Simulation summary

* CsPbI3 (cesium lead iodide) [Cmcm], neutral cesium vacancy (V(Cs)), 30-atom cell: r²SCAN average displacement of first-nearest-neighbor atoms away from the defect site 0.060 angstrom, largest atomic shift in the host crystal 0.271 angstrom
* PbSn4S5 (lead tin sulfide) [I4], neutral tin on the sulfur site (Sn(S)) (next to 1 Pb and 5 Sn), 30-atom cell: r²SCAN average displacement of first-nearest-neighbor atoms away from the defect site 0.040 angstrom
* Hf2Mn3Ge [R-3m], neutral Mn vacancy, 24-atom cell: GGA-PBEsol average displacement of first-nearest-neighbor atoms away from the defect site -0.045 angstrom, largest atomic shift in the host crystal 0.075 angstrom
* intermetallic IrAgCu6 [P4/mmm], neutral silver vacancy (V(Ag)), 32-atom cell: r²SCAN average displacement of first-nearest-neighbor atoms away from the defect site -0.074 angstrom, largest atomic shift in the host crystal 0.107 angstrom
* intermetallic HfZrAg [P4/nmm], neutral zirconium vacancy (V(Zr)), 24-atom cell: r²SCAN average displacement of first-nearest-neighbor atoms away from the defect site -0.020 angstrom, largest atomic shift in the host crystal 0.099 angstrom
* InGaAsSb [P1], neutral As-on-In antisite (site 2 of 2), 32-atom cell: r²SCAN average displacement of first-nearest-neighbor atoms away from the defect site -0.006 angstrom, largest atomic shift in the host crystal 0.165 angstrom
* intermetallic VFe2Pt9 [P4/mmm], neutral vanadium on the platinum site (site 1 of 4), 48-atom cell: r²SCAN average displacement of first-nearest-neighbor atoms away from the defect site -0.028 angstrom, largest atomic shift in the host crystal 0.073 angstrom
* intermetallic Rh2ZnIn5 [P4_2/m], neutral rhodium vacancy (V(Rh)), 32-atom cell: r²SCAN average displacement of first-nearest-neighbor atoms away from the defect site -0.097 angstrom, largest atomic shift in the host crystal 0.228 angstrom
* intermetallic Ca3Au8Sn3 [P-1], neutral tin on the calcium site (Sn(Ca)) (next to 12 Au and 4 Sn), 28-atom cell: r²SCAN average displacement of first-nearest-neighbor atoms away from the defect site 0.006 angstrom, largest atomic shift in the host crystal 0.146 angstrom
* Al4Ta2C5 (aluminum tantalum carbide) [C2/m], neutral carbon vacancy (V(C)) (next to 4 Al), 33-atom cell: r²SCAN average displacement of first-nearest-neighbor atoms away from the defect site -0.010 angstrom, largest atomic shift in the host crystal 0.454 angstrom
* La2PdSi3 (lanthanum palladium silicide) [P6/mmm], neutral palladium vacancy (V(Pd)), 24-atom cell: r²SCAN average displacement of first-nearest-neighbor atoms away from the defect site -0.004 angstrom, largest atomic shift in the host crystal 0.029 angstrom
* Nb2CN [P-6m2], neutral carbon vacancy (V(C)) (site 2 of 2), 48-atom cell: r²SCAN average displacement of first-nearest-neighbor atoms away from the defect site 0.060 angstrom, largest atomic shift in the host crystal 0.060 angstrom
* AuSb2F12 [P-1], neutral fluorine vacancy (V(F)) (site 4 of 6), 30-atom cell: rVV10 average displacement of first-nearest-neighbor atoms away from the defect site 0.067 angstrom, largest atomic shift in the host crystal 0.757 angstrom
* intermetallic Sc4Pt2PdCu [R-3m], neutral copper on the palladium site (Cu(Pd)), 32-atom cell: r²SCAN average displacement of first-nearest-neighbor atoms away from the defect site -0.015 angstrom, largest atomic shift in the host crystal 0.018 angstrom
* InAlP2 (indium aluminum phosphide) [P-4m2], neutral phosphorus on the indium site (P(In)), 32-atom cell: r²SCAN average displacement of first-nearest-neighbor atoms away from the defect site -0.090 angstrom, largest atomic shift in the host crystal 0.098 angstrom
* HfPd9Bi2 [P4/mmm], neutral Pd vacancy (site 4 of 4), 24-atom cell: r²SCAN average displacement of first-nearest-neighbor atoms away from the defect site -0.027 angstrom, largest atomic shift in the host crystal 0.115 angstrom
* CrRu5Si4 (chromium ruthenium silicide) [P4/mmm], neutral ruthenium vacancy (V(Ru)) (site 2 of 3), 40-atom cell: r²SCAN (remark: not the ground state) average displacement of first-nearest-neighbor atoms away from the defect site -0.040 angstrom, largest atomic shift in the host crystal 0.063 angstrom
* Hf4AuZn3 [Pmm2], neutral Hf-on-Zn antisite (site 1 of 3), 32-atom cell: r²SCAN average displacement of first-nearest-neighbor atoms away from the defect site 0.056 angstrom, largest atomic shift in the host crystal 0.140 angstrom
* Ge11Si [P-4m2], neutral silicon vacancy (V(Si)), 48-atom cell: r²SCAN average displacement of first-nearest-neighbor atoms away from the defect site -0.171 angstrom, largest atomic shift in the host crystal 0.197 angstrom
* intermetallic Zr3Ti2Ir3 [P6_3/mcm], neutral titanium on the iridium site (Ti(Ir)), 32-atom cell: r²SCAN average displacement of first-nearest-neighbor atoms away from the defect site 0.034 angstrom, largest atomic shift in the host crystal 0.123 angstrom
* intermetallic AuAg [P-3m1], neutral silver vacancy (V(Ag)), 36-atom cell: r²SCAN average displacement of first-nearest-neighbor atoms away from the defect site -0.038 angstrom, largest atomic shift in the host crystal 0.042 angstrom
* LiMgBN2 [I-4m2], neutral magnesium vacancy (V(Mg)), 45-atom cell: r²SCAN average displacement of first-nearest-neighbor atoms away from the defect site 0.193 angstrom, largest atomic shift in the host crystal 0.224 angstrom
* HfTa2VC3 (hafnium tantalum vanadium carbide) [R3m], neutral carbon vacancy (Vac(C)) (next to 6 Ta), 28-atom cell: r²SCAN average displacement of first-nearest-neighbor atoms away from the defect site 0.018 angstrom, largest atomic shift in the host crystal 0.129 angstrom
* Zr3MoC2N2 [P1], neutral nitrogen vacancy (V(N)) (next to 2 Mo and 4 Zr), 32-atom cell: r²SCAN average displacement of first-nearest-neighbor atoms away from the defect site 0.074 angstrom, largest atomic shift in the host crystal 0.139 angstrom
* Zn8SSe7 [R3m], neutral zinc vacancy (V(Zn)) (site 8 of 8), 48-atom cell: r²SCAN average displacement of first-nearest-neighbor atoms away from the defect site -0.079 angstrom, largest atomic shift in the host crystal 0.097 angstrom
* Ti2ZnO [P21/m], neutral Zn vacancy, 32-atom cell: r²SCAN average displacement of first-nearest-neighbor atoms away from the defect site -0.074 angstrom, largest atomic shift in the host crystal 0.251 angstrom
* Ba2Au2SnAs [P-6m2], neutral As vacancy, 24-atom cell: r²SCAN average displacement of first-nearest-neighbor atoms away from the defect site 0.267 angstrom, largest atomic shift in the host crystal 0.267 angstrom
* ScNi3B2 (scandium nickel boride) [Imma], neutral nickel on the scandium site (Ni(Sc)), 36-atom cell: r²SCAN average displacement of first-nearest-neighbor atoms away from the defect site -0.023 angstrom, largest atomic shift in the host crystal 0.164 angstrom
* Ag2PbGeS4 [Ama2], neutral silver on the germanium site (Ag(Ge)), 32-atom cell: r²SCAN average displacement of first-nearest-neighbor atoms away from the defect site 0.241 angstrom, largest atomic shift in the host crystal 0.381 angstrom
* TiMoSeTe3 [P3m1], neutral titanium vacancy (V(Ti)) (site 2 of 2), 36-atom cell: r2SCAN+rVV10 average displacement of first-nearest-neighbor atoms away from the defect site -0.111 angstrom, largest atomic shift in the host crystal 0.119 angstrom
* LaHBr2 [P6_3/mmc], neutral hydrogen vacancy (V(H)), 32-atom cell: r2SCAN+D3(BJ) average displacement of first-nearest-neighbor atoms away from the defect site 0.027 angstrom, largest atomic shift in the host crystal 0.033 angstrom
* HfSb2 (hafnium antimonide) [P4/nmm], neutral antimony vacancy (V(Sb)) (5-fold site), 24-atom cell: r²SCAN average displacement of first-nearest-neighbor atoms away from the defect site 0.156 angstrom, largest atomic shift in the host crystal 0.210 angstrom